HSE06 run on Mg3Ti2Ru (space group P4/mmm) finished: calculated band gap = 0.00 eV
HSE06 run on Al2AuZn3 (space group R-3m) finished: calculated band gap = 0.00 eV
HSE06 run on KHBr2 (space group R-3m, no. 166) finished: calculated band gap = 5.62 eV
HSE06 run on Nb4Ru3Al (space group P4/mmm, no. 123) finished: calculated band gap = 0.00 eV
WC run on BiSbO3 (space group Pna21) finished: calculated band gap = 2.40 eV
HSE06 run on TaMoCo6 (space group P4/mmm, no. 123) finished: calculated band gap = 0.00 eV
HSE06 run on beta-lead(II) oxide (space group Pbcm, no. 57), -1% (100) biaxial strain finished: calculated band gap = 2.93 eV; vs experiment: unstrained PbO (massicot (β), Pbcm): band gap = 2.8 eV (approximate value)
r2SCAN run on ordered TcAs1.5P2.5 (space group P1, no. 1) finished: calculated band gap = 0.31 eV
r²SCAN+rVV10+SOC run on ordered Cd0.75Zn0.25Te (space group Amm2, no. 38), uniaxially strained by -1.5% along [100] finished: calculated band gap = 0.91 eV
PBEsol run on ordered Al0.25Ga0.75As0.25Sb0.75 (space group Pmm2, no. 25) finished: calculated band gap = 0.20 eV
HISS run on ordered In0.75Ga0.25Se (space group R3m, no. 160), +1.5% (0001) biaxial strain finished: calculated band gap = 1.12 eV
B3PW91 run on CuHgInTe3 (space group Cm, no. 8) finished: calculated band gap = 0.74 eV
GW (G0W0 from r²SCAN) run on CdMgSSe (space group Cm) finished: calculated band gap = 3.09 eV
HISS run on ZrRuIrSi2 (space group I-4m2) finished: calculated band gap = 0.00 eV
GW (G0W0 from r²SCAN) run on 3R-silver indium oxide, uniaxially strained by +1.2% along [1-100] finished: calculated band gap = 1.72 eV; vs experiment: unstrained AgInO2 (α, delafossite, R-3m): band gap = 1.92 eV
HSE06 run on CaPtAu2 (space group P4/mmm) finished: calculated band gap = 0.00 eV
DD-RSH-CAM run on 3R-molybdenum disulfide (space group R3m, no. 160), under 2 GPa finished: calculated band gap = 1.25 eV
vdW-DF3-opt2 run on ordered Mo0.75W0.25 (space group Pm-3n, no. 223) finished: calculated band gap = 0.00 eV
optPBE-vdW run on MoZr2N (space group Immm, no. 71) finished: calculated band gap = 0.00 eV
PBE0-1/3 run on ordered Si0.5Ge0.5 (space group P6_3mc, no. 186) finished: calculated band gap = 2.11 eV; vs experiment: Si0.5Ge0.5 (alloy, amorphous): optical gap = 1.45 eV (film, hydrogenated a-Si,Ge:H, about 50 at.% Ge, glow discharge, Tauc plot)
HSE06 run on Hf3SnO8 (space group P-43m) finished: calculated band gap = 5.76 eV
r2SCAN run on ScZrN (space group P3m1) finished: calculated band gap = 0.00 eV
HSE06+D3(BJ) run on Ge2S3Se (space group Cm) finished: calculated band gap = 2.54 eV
HSE06 run on Na4H2O2BrCl (space group Pm), -1% uniaxial strain along [010] finished: calculated band gap = 4.83 eV
HISS run on VCr2 (space group Fd-3m, no. 227) finished: calculated band gap = 0.00 eV
GW (G0W0 from r²SCAN) run on RbCdPO4 (space group I-4, no. 82) finished: calculated band gap = 6.03 eV
r2SCAN run on WRu2Li (space group Fm-3m), on the lattice of WRu2Zn finished: calculated band gap = 0.00 eV
DD-r²SCANH run on ZnBiInS4 (space group Imma, no. 74) finished: calculated band gap = 1.44 eV
r2SCAN run on Sc3HfAl2C2 (space group P3m1, no. 156) finished: calculated band gap = 0.00 eV
HSE06 run on Al3NP2 (space group P3m1), -3% biaxial strain in the (0001) plane finished: calculated band gap = 0.65 eV
r2SCAN run on Ti5In (space group P-62m, no. 189), -0.5% (0001) biaxial strain finished: calculated band gap = 0.00 eV
evGW0@r²SCAN run on MnSc2S2Se2 (space group P1, no. 1) finished: calculated band gap = 3.59 eV